[ωB97M-V//ωB97X-D3(BJ)] the product complex of the gas-phase abstraction Ru(MeCp)2 + O → Ru(cyclo[C(CH2)CHCHCHCH])(MeCp) + OH, triplet (remark: not checked against measurements): enthalpy at 298 K relative to the separated reactants = -109.7 kJ/mol
[DFT (r2SCAN)] CdSe (F-43m), (111) surface, 21.2 Å slab, relaxed in the 1×1 cell, cut between atomic planes 2.65 Å apart, with Cd outermost on one side and Se on the other, on the side cut with Cd outermost, for the Se atom 0.61 Å below the outermost atom (remark: may depend on the slab's thickness): outward displacement from the bulk site = 0.12 Å, lateral displacement from the bulk site = 0.00 Å, Bader charge = -0.77 e, shortest Se-Cd distance = 2.575 Å
[DFT (r2SCAN)] a-InGaO (In:Ga = 1:1), O atom (bonded to 3 Ga; 3.03 Å from the defect) at an O vacancy (charge +2; the missing O was bonded to 1 In and 2 Ga; nearest metals Ga at 1.7 Å, Ga at 1.8 Å, In at 2.1 Å, Ga at 2.9 Å and Ga at 3.2 Å) (remark: not checked against measurements; a learned potential made the glass; includes a lasting rearrangement of the glass; without the cell's charged background, about 0.2 eV higher per unit of positive charge; with the core hole its sign may differ): initial-state O 1s binding-energy shift (relative to its element's mean in the defect-free film) = 0.26 eV, initial-state O 1s binding-energy shift (relative to the same atom without the defect) = -0.21 eV
[DFT (r2SCAN)] NiSi2 (Fm-3m), interstitial He diffusion, kick-out of Si by He, highest saddle point for 3D diffusion, He coordinated by 4 Si and 3 Ni, host Si atoms displaced from their lattice sites (remark: rough, from a coarse k-mesh): relaxation volume = 10.6 Å³
[LAK on r2SCAN geometries] a-InZnO (In:Zn = 1:5), O atom (bonded to 2 In and 3 Zn at 1.99 to 2.34 Å), undefected host, quenched structure no. 5 (remark: such values missed their lab check; a learned potential made the glass; the sign means little, as η is near 1): quadrupole coupling C_Q of ¹⁷O = -1.05 MHz
[RPBE on rescaled r2SCAN geometries] TaSi2 (P6222), unsupported (10-11) film with a thickness of 1.13 nm, made, 29 atomic layers, symmetric Si termination, as-cut d12 = 0.67 Å to the subsurface Si layer (remark: not checked against measurements): excess energy over the bulk crystal (0 K, surplus atoms referred to diamond Si) = 0.294 eV/atom, excess energy per nominal surface area (0 K, surplus atoms referred to diamond Si) = 1.80 J/m²
[PBEsol ΔSCF on r2SCAN+rVV10 geometries] bare TiN (100) substrate, C atom (bonded to 3 H and N) of intact adsorbed MeNH2, coverage = 0.86/nm2 (remark: not checked against measurements): core-level C 1s binding-energy shift (relative to C bonded to 3 H and N in gaseous MeNH2, after adding the adsorbate-free surface's work function) = -1.62 eV
[DFT (r2SCAN)] a-GaZnO (Ga:Zn = 5:1), O atom (bonded to 3 Ga; 2.25 Å from the defect) at an O vacancy (charge 0; the missing O was bonded to 3 Ga; nearest metals Ga at 1.6 Å, Ga at 1.7 Å, Ga at 2.3 Å, Ga at 3.2 Å and Ga at 3.3 Å) (remark: such values missed their lab check; a learned potential made the glass; includes a lasting rearrangement of the glass; the sign means little, as η is near 1): quadrupole coupling C_Q of ¹⁷O = 5.39 MHz, field-gradient asymmetry η = 0.98
[r2SCAN molecular dynamics] initially bare MgO(100), then modified (O replaced by 2 F: 11.4 per nm²), recoil ejection of MgF4 from the surface, kick along the outward normal to the group MgF4 as a whole with ligands that it shared with its neighbours, which has 1 Mg-F and 7 F-Mg bonds to the surface and whose Mg lies 0.45 Å below the highest atom, 1.41 nm² cell at 0 K (remark: not checked against measurements; the fragment may still share charge with the slab where its flight was stopped): outward kinetic energy left to the MgF4 once it has escaped (estimated after a recoil of 23.88 eV) = 0.89 eV
[optB86b-vdW] a parallel bilayer of GaSe in AbbA BccB stacking, at -4% biaxial strain, sites lettered from the bottom, anions in capitals (remark: not checked against measurements): electrostatic potential step (vacuum above minus below) = -20.4 mV, interlayer shear mode of rigid layers = 12.1 cm-1, interlayer breathing mode of rigid layers = 24.1 cm-1, mean electrostatic potential at the upper layer's atoms minus the lower's = -20.3 mV
[DFT (r2SCAN)] HfSiO4 (I41/amd), P on Si's site next to interstitial H, charge 0 (remark: such values missed their lab check): initial-state O 1s binding-energy shift from the perfect crystal (mean over 2 atoms 1.7 Å from the defect's centre, the lower in value of 2 sorts there) = 0.26 eV, initial-state O 1s binding-energy shift from the perfect crystal (one atom 1.7 Å from the defect's centre, the higher in value of 2 sorts there) = 0.36 eV, initial-state O 1s binding-energy shift from the perfect crystal (one atom 2.4 Å from the defect's centre) = -0.06 eV, initial-state O 1s binding-energy shift from the perfect crystal (one atom 2.6 Å from the defect's centre) = 0.03 eV, initial-state Si 2p binding-energy shift from the perfect crystal (one atom 2.7 Å from the defect's centre) = 0.13 eV, initial-state O 1s binding-energy shift from the perfect crystal (mean over 2 atoms 2.8 Å from the defect's centre) = 0.00 eV
[HISS + one-dimensional multiphonon theory with HSE06 coupling] diamond cubic Si, Ga at a substitutional site next to B at a substitutional site, total magnetic moment 0 μB for q = 0 and 1 μB for q = -1 (remark: the spin is unsure; from an extrapolated curve; near or past the s-wave limit, so it only shows fast capture; such values missed their lab check badly, and real capture can be far faster): direct multiphonon capture cross-section at 300 K (hole capture at charge -1) = 9.2e-13 cm²
[rev-vdW-DF2] formation of W(s), CO2(g) and 2 Cl2(g) from WOCl4(g) and CO(g) (remark: this method missed its lab check, putting depositions too far uphill): electronic reaction energy = 4.00 eV, reaction free energy with each gas at 1 bar (200 °C) = 3.53 eV, reaction free energy with each gas at 1 bar (300 °C) = 3.43 eV, reaction free energy with each gas at 1 bar (400 °C) = 3.33 eV
[optB88-vdW//rev-vdW-DF2] adlayer of atomic Al on Al-terminated D023-ZrAl3(110), 1.47 nm² of surface per periodic cell (remark: not checked against measurements): mean formation energy per adsorbate (0.7 per nm², against Al(s)) = 0.00 eV, mean formation energy per adsorbate (2.0 per nm², against Al(s)) = -0.01 eV, mean formation energy per adsorbate (16.3 per nm², against Al(s)) = -0.02 eV
[DFT (PBEsol)] (0001) surface of β-Si3N4 bearing 6.0 NH2 and 6.0 NH per square nanometer, band of the Si-N stretch of NH2 bonded to Si (3 modes per cell) at the reacting site before the step N-H* + Hf(OMe)4 → N-Hf(OMe)3* + MeOH, cell covering 1.5 square nanometres (remark: not checked against measurements): infrared intensity (per cell, field normal to the surface) = 50 km/mol
[binary-encounter-Bethe (BEB) theory on G0W0 levels//ωB97X-D3(BJ)] gaseous HNSi, name: iminosilylene (remark: not checked against measurements): electron-impact ionization rate coefficient (Maxwellian electrons, kT = 2 eV) = 2.1e-16 m³/s, electron-impact ionization rate coefficient (Maxwellian electrons, kT = 3 eV) = 1.7e-15 m³/s, electron-impact ionization rate coefficient (Maxwellian electrons, kT = 5 eV) = 1e-14 m³/s, electron-impact ionization rate coefficient (Maxwellian electrons, kT = 10 eV) = 4.8e-14 m³/s